{"formula": "Bi2SSeI2", "sg": "Pm", "case": "sheet, 1-layer-thick film", "xc": "DFT-LDA", "hole mass (harmonic mean over directions) [m_e]": 0.854}
{"formula": "InGa3ScAlN6", "sg": "R3", "xc": "r2SCAN meta-GGA", "hole mass (harmonic mean over directions) [m_e]": 0.573, "energy of mixing from InGa3Al2N6 and InGa3Sc2N6 in the R3 structure [meV/atom]": -0.822}
{"formula": "ZnCdTaN3", "sg": "C2/m", "xc": "vdW-DF-C09", "remark": "doubtful", "hole mass (harmonic mean over directions) [m_e]": 0.575}
{"formula": "Ga2Al3P4As", "sg": "Imm2", "xc": "rSCAN", "hole mass (harmonic mean over directions) [m_e]": 0.289}
{"formula": "Cs5AuAs2", "sg": "R-3m", "xc": "mBJ", "hole mass (harmonic mean over directions) [m_e]": 0.922}
{"formula": "Sn3Si3N8", "sg": "Pm", "xc": "TASK", "remark": "doubtful", "hole mass (harmonic mean over directions) [m_e]": 2.240}
{"formula": "zircon-type ScVO4", "sg": "I41/amd", "xc": "LDA+U", "hole mass (harmonic mean over directions) [m_e]": 3.586}
{"formula": "SnZnS2", "sg": "P6_3mc", "case": "sheet, 1-layer-thick film", "xc": "rVV10", "hole mass (harmonic mean over directions) [m_e]": 0.285}
{"formula": "CoAsO4", "sg": "C2/m", "case": "sheet, 4 layers", "xc": "HSE06+D3", "remark": "doubtful", "hole mass (harmonic mean over directions) [m_e]": 2.327}
{"formula": "platinum disulphide", "sg": "R-3m", "case": "sheet, 1-layer-thick film", "xc": "r2SCAN+D3(BJ)", "remark": "doubtful", "hole mass (harmonic mean over directions) [m_e]": 1.541}
{"formula": "AlAsSiS", "sg": "P3m1", "case": "sheet, 3-layer slab", "xc": "rVV10", "hole mass (harmonic mean over directions) [m_e]": 0.188}
{"formula": "ZnCd4S4Se", "sg": "P1", "xc": "BEEF-vdW", "hole mass (harmonic mean over directions) [m_e]": 0.301}